First-principles data

## TiNbVSn (F-43m), (110) slab, 9.1 Å slab
r2SCAN meta-GGA results
remark: doubtful
WF: 4.21 eV

## FeRh<sub>2</sub>In (Fm-3m), (110) slab, 4.4 Å slab
r2SCAN meta-GGA results
WF: 4.56 eV

## Co<sub>2</sub>Ni<sub>3</sub>Al<sub>2</sub> (C2/m), (100) slab, 3.7 Å slab
HISS results
remark: doubtful
WF: 3.97 eV

## Pd<sub>8</sub>Au (I4/mmm), (100) slab, 16.5 Å slab
SG4 results
WF: 4.72 eV